Formula & System & Method & Remark & Result \\
\hline
a parallel bilayer of WSe2 in AbA BcB stacking & at +4% biaxial strain, sites lettered from the bottom, anions in capitals & rev-vdW-DF2 & not checked against measurements; sensitive to the choice of valence shells & interlayer spacing between the facing atomic planes 3.116 Å \\
an antiparallel bilayer of CdI2-type PbCl2 on InSe in AbbA BaC stacking & sites lettered from the bottom, anions in capitals, strained to a common lattice & r2SCAN+rVV10 & not checked against measurements & interlayer spacing between the facing atomic planes 3.013 Å; electrostatic potential step (vacuum above minus below) 46.3 mV; interlayer shear mode of rigid layers 13.7 cm-1; interlayer breathing mode of rigid layers 24.6 cm-1; electron transfer from the lower layer to the upper -0.64 ×10¹² cm⁻² \\
a bilayer of α-In2Se3 (fourfold side down) on α-In2Se3 (fourfold side up) in AcBbA BcCaB stacking & under a vertical pressure of 2 GPa, sites lettered from the bottom, anions in capitals & rev-vdW-DF2 & not checked against measurements; a layer's own planes slip at some shifts, so it may keep its form only by symmetry; sensitive to the choice of valence shells & interlayer spacing between the facing atomic planes 2.728 Å \\
parallel bilayer of HfS2 on H-MoTe2 in AbA BcA stacking & atomic planes listed from the bottom, A/B/C for anions, layers strained to share one in-plane unit cell & DFT (LDA) & not checked against measurements; rough, as the gap is nearly or fully closed & interlayer spacing between the facing atomic planes 3.006 Å; electrostatic potential step (vacuum above minus below) -351.2 mV; interlayer shear mode of rigid layers 18.5 cm-1; interlayer breathing mode of rigid layers 33.3 cm-1 \\